Simulation summary

ordered Hg0.25Zn0.75S (P-4m2, tetragonal) ((001) biaxial strain, ε = -1.2%) was studied in r2SCAN, where its calculated band gap equals 1.55 eV.
the titanium bismuth iron oxide TiBiFe2O6 (R3, rhombohedral) (-1.5% axial strain in the [0001] direction) was studied in PBEsol (remark: not the ground state), where its lattice constant a equals 5.317 Å, its lattice constant c equals 13.97 Å, its density equals 6.764 g/cm³, its mean distance to the nearest neighbour equals 1.981 Å, its shortest distance from Fe to its first shell of neighbours equals 1.948 Å and its longest distance from Fe to its first shell of neighbours equals 2.167 Å.